DFT results

Task: estimate the GGA-PBE result for Ni5Co4Se8 (space group F-43m).
Answer: shear modulus 31 GPa and Young's modulus 84 GPa

Q: What does r²SCAN give for tetragonal Pt3Cd4Ga2 (space group I4/mmm)?
A: The shear modulus is 15 GPa and the Young's modulus is 43 GPa.

Q: What does r²SCAN give for orthorhombic V2CoH6 (space group Immm)?
A: The shear modulus is 60 GPa and the Young's modulus is 154 GPa.

Q: What does r²SCAN give for cubic TlTaF6 (space group Fm-3m)?
A: The shear modulus is 4 GPa and the Young's modulus is 11 GPa.

Task: estimate the r²SCAN+rVV10 result for rhombohedral lithium hexafluorostannate (space group R-3).
Answer: shear modulus 16 GPa and Young's modulus 41 GPa

Task: estimate the r²SCAN result for BiTiS2 (space group P63/mmc).
Answer: shear modulus 22 GPa and Young's modulus 59 GPa

Q: What does r²SCAN give for monoclinic magnesium metavanadate (space group C2)?
A: The shear modulus is 6.5 GPa and the Young's modulus is 15 GPa.

Task: estimate the r²SCAN result for rhombohedral Ti2Co3Si (space group R-3m).
Answer: shear modulus 125 GPa and Young's modulus 315 GPa